Computed values

r2SCAN and r2SCAN+rVV10 run on BaLaCuTe3 [Cmcm, No. 63] finished: static permittivity = 14.9
HSE06 with spin–orbit coupling run on Na2Cu4S3 [C2/m, No. 12], hole transport finished: Seebeck coefficient at 900 K (doping 1e+18 per cm³) = 408 μV/K, Seebeck coefficient at 900 K (doping 1e+19 per cm³) = 427 μV/K, Seebeck coefficient at 900 K (doping 1e+20 per cm³) = 237 μV/K, Seebeck coefficient at 900 K (doping 1e+21 per cm³) = 68 μV/K
HSE06 run on GaGeO3 [P-31m, No. 162] finished: electronic permittivity = 3.54, refractive index = 1.88, birefringence = 0.064, reflectance below the gap = 0.093, electronic polarisability = 6.80 Å³ per formula unit
r²SCAN run on Mn3Sn2 [Pnma, No. 62], calculated at 300 K (remark: metallic, and in good metals electrons carry most of the heat; the lattice part leaves out scattering by electrons, so may be too high) finished: electronic thermal conductivity by Wiedemann Franz at 300 K (PBEsol) = 5.6 W/(m K), lattice thermal conductivity (a) = 2.0 W/(m K), lattice thermal conductivity (b) = 2.1 W/(m K), lattice thermal conductivity (c) = 1.9 W/(m K)
r2SCAN with spin–orbit coupling run on HfOS [P2_13, No. 198], hole transport finished: Seebeck coefficient at 600 K (doping 1e+18 per cm³) = 651 μV/K, Seebeck coefficient at 600 K (doping 1e+19 per cm³) = 454 μV/K, Seebeck coefficient at 600 K (doping 1e+20 per cm³) = 262 μV/K, Seebeck coefficient at 600 K (doping 1e+21 per cm³) = 114 μV/K
r²SCAN run on Ba2BiScO5 [Cmc21] finished: largest electrons' part of the Pockels coefficient = 0.77 pm/V
r²SCAN run on Bi6MoO12 [R-3, No. 148] finished: nearest neighbours (Mo–O) = 1.93 Å, nearest neighbours (Bi–O) = 2.16 Å
r²SCAN run on Ca7Mg2N6 [C2/m, No. 12], calculated at 300 K finished: lattice thermal conductivity (a) = 2.5 W/(m K), lattice thermal conductivity (b) = 2.0 W/(m K), lattice thermal conductivity (c) = 2.4 W/(m K)